{"formula": "aqueous [Ni(C3H4N2)(OH)(H2O)4]⁺", "case": "octahedral, triplet, ligand bound by 1 ring N, protonated at ring N; ligand, in any protonation state: pyrazole", "xc": "B3LYP-D4/C-PCM with no outer waters", "Ni–N(ring) bond length [Å]": 2.057, "bond length R(Ni–OH) [Å]": 2.008, "shortest Ni–OH2 bond length [Å]": 2.135, "maximum Ni–O distance to coordinated water [Å]": 2.142}